Calculated properties

rhombohedral BaCaSeTe (#160) by HSE06 => computed band gap 2.35 eV
C2H8IN (C2/m), at 3 GPa by DD-r2SCANH => computed band gap 7.22 eV